YGa3 (I4/mmm) / PBEsol / formation energy per atom -0.52 eV/atom